DFT results

MS1 run on Mg3Ir2RhGa3 (P-62m), (10-10) surface, 12.6 Å film finished: density of states within about 0.2 eV of the Fermi level = 0.381 states/eV per atom
optB88-vdW run on Ca2Cu2Ga(010) slab (C2/c), film thickness 11.1 Å finished: density of states within about 0.2 eV of the Fermi level = 0.614 states/eV per atom
GGA-PBEsol run on VWGe4 (P4/mmm) finished: density of states within about 0.2 eV of the Fermi level = 0.376 states/eV per atom
r2SCAN meta-GGA run on Sc2AlN3, thin film exposing the (100) face, around 11 Å thick, {211} surface in the parent cubic setting, substitutional In on the outermost Sc sites finished: density of states within about 0.2 eV of the Fermi level = 0.429 states/eV per atom
rev-vdW-DF2 run on 1T-TiS2, 2D form, 2 layers thick finished: density of states within about 0.2 eV of the Fermi level = 0.169 states/eV per atom
GGA-PBEsol run on La3B4 (Immm) finished: density of states within about 0.2 eV of the Fermi level = 0.683 states/eV per atom, shear modulus (Hill average) = 24.15 GPa, Young's modulus (Hill average) = 63.75 GPa, Poisson's ratio (Hill average) = 0.320, longitudinal speed of sound in a polycrystal = 3.962 km/s, transverse speed of sound in a polycrystal = 2.038 km/s
GGA-PBEsol run on Mg4Pd5Cu (P4/mmm) finished: density of states within about 0.2 eV of the Fermi level = 0.292 states/eV per atom
GGA-PBEsol run on Sr3PdSn3Bi2, thin film exposing the (10-10) face, roughly 14 angstroms thick, using the ordered phase's crystallographic axes, outermost strontium atoms replaced by europium (remark: doubtful) finished: density of states within about 0.2 eV of the Fermi level = 1.151 states/eV per atom
SG4 run on Cu5Ge(100) slab (C2/m), film thickness 7.6 Å (remark: doubtful) finished: density of states within about 0.2 eV of the Fermi level = 0.268 states/eV per atom
r2SCAN meta-GGA run on BaCoSi2(100) slab (Pmmn), film thickness 3.9 Å finished: density of states within about 0.2 eV of the Fermi level = 0.767 states/eV per atom
GGA-PBEsol run on Mn8N(111) slab (Fm-3m), film thickness 8.2 Å (remark: doubtful) finished: density of states within about 0.2 eV of the Fermi level = 0.932 states/eV per atom, spin polarisation near the Fermi level = -28.39 %, largest spin moment on one atom = 2.815 μB
BLYP run on TiAl3-type VPd3(100) slab, film thickness 5.7 Å (remark: not the ground state) finished: density of states within about 0.2 eV of the Fermi level = 1.328 states/eV per atom, spin polarisation near the Fermi level = 68.27 %, largest spin moment on one atom = 2.076 μB
HSE06 hybrid DFT run on Ta4NbMo5 (P4/mmm), (110) surface, 6.8 Å film (remark: doubtful) finished: density of states within about 0.2 eV of the Fermi level = 0.800 states/eV per atom
r2SCAN meta-GGA run on TiCu2Ga(110) slab (Fm-3m), film thickness 6.3 Å finished: density of states within about 0.2 eV of the Fermi level = 0.719 states/eV per atom
HSE03 run on NbW4(100) slab (C2/m), film thickness 19.4 Å finished: density of states within about 0.2 eV of the Fermi level = 0.412 states/eV per atom
HSE06 hybrid DFT run on LaScPd2Ga2, thin film exposing the (10-10) face, around 12 Å in thickness finished: density of states within about 0.2 eV of the Fermi level = 0.537 states/eV per atom